First-principles data

When the etch step (*Ge)(*GeF)GeF2 + HCl(g) → (*Ge)GeClF2 + *GeHF (HCl breaking the Ge-Ge chain bond; once the site has reacted with 1 F2) on F-terminated Ge(110) (one F per surface Ge atom) (in-plane cell area of 1.36 nm²) is calculated with transition-state theory on r²SCAN+rVV10 (remark: this method missed its lab check on barriers), the log10 of the reaction rate per free site in s⁻¹ from the gas phase at 1 Torr and 25 °C is -12.8, the log10 of the reaction rate per free site in s⁻¹ from the gas phase at 1 Torr and 250 °C is -5.8, the log10 of the reaction rate per free site in s⁻¹ from the gas phase at 1 Torr and 600 °C is -2.0, the common logarithm of the rate coefficient in s⁻¹ for crossing the barrier from the adsorbed state at 25 °C is -9.4, the common logarithm of the rate coefficient in s⁻¹ for crossing the barrier from the adsorbed state at 250 °C is 0.1 and the common logarithm of the rate coefficient in s⁻¹ for crossing the barrier from the adsorbed state at 600 °C is 5.1. We ran transition-state theory on r²SCAN+rVV10 on the reaction O-BH2* + H2O → O-BH(OH)* + H2 (co-reactant's ligand exchange; following O-H* + BH3 → O-BH2* + H2; the grafted B is bonded to one O of the surface) on α-cristobalite SiO2(101) surface with 4.9 single silanol groups/nm² (simulation cell of area 1.63 nm²) (remark: this method missed its lab check on barriers) and found that its log10 of the reaction rate per free site (s⁻¹) from the gas phase at 1 Torr and 100 °C is 3.1, its log10 of the reaction rate per free site (s⁻¹) from the gas phase at 1 Torr and 200 °C is 2.4, its log10 of the reaction rate per free site (s⁻¹) from the gas phase at 1 Torr and 300 °C is 2.0, its log10 of the reaction rate per free site (s⁻¹) from the gas phase at 1 Torr and 400 °C is 1.7, its common logarithm of the rate coefficient in s⁻¹ for reaction from the adsorbed state at T = 100 °C is 3.9 and its common logarithm of the rate coefficient in s⁻¹ for reaction from the adsorbed state at T = 200 °C is 5.6. We ran transition-state theory on HSE06-D3(BJ)//r²SCAN+rVV10 with a ωB97M-V cluster correction on the etch step (*Si)2(*SiH)Si• + CH2F2(g) → (*Si)2(*SiH)SiF + CH2F(g) (the dangling bond taking F from CH2F2) on H/Si(100)-(2×1) with H-Si-Si-H dimers (in-plane cell area of 1.18 nm²) (remark: r2SCAN+rVV10 missed its lab check on barriers; semilocal DFT tends to lower or remove radicals' barriers) and found that its log10 of the reaction rate per free site in s⁻¹ from the gas phase at 1 Torr and 25 °C is -16.2, its log10 of the reaction rate per free site in s⁻¹ from the gas phase at 1 Torr and 250 °C is -8.0, its log10 of the reaction rate per free site in s⁻¹ from the gas phase at 1 Torr and 600 °C is -3.4, its common logarithm of the rate coefficient in s⁻¹ for crossing the barrier from the adsorbed state at 25 °C is -8.4 and its common logarithm of the rate coefficient in s⁻¹ for crossing the barrier from the adsorbed state at 250 °C is 0.6.